formula & symmetry & system & functional & remark & energy of formation [eV/atom] \\
\hline
cubic Al$_{12}$Mo & Im-3 & - & PET-OMat-S (machine-learned potential) & - & -0.13 \\
BSb & - & sheet & PBEsol+D3(BJ) & - & 1.13 \\
HfNbCN & P3m1 & - & r²SCAN & doubtful: it includes the strain energy of another functional's geometry & -1.26 \\
rhombohedral Ge$_5$N$_8$Si & R-3m & - & DFT-LDA & doubtful: it includes the strain energy of another functional's geometry & -0.48 \\
trigonal AlCuEuF$_6$ & P-31c & - & PBE+U & - & -3.34 \\
In3PAs2 & P3m1 & - & MS2 & - & -0.23 \\
tetragonal CaMnO$_2$ & I4$_1$/amd & - & GGA-PBE & - & -2.08 \\
orthorhombic N$_2$ScTi & Pmmn & - & r²SCAN & doubtful: it includes the strain energy of another functional's geometry & -2.09 \\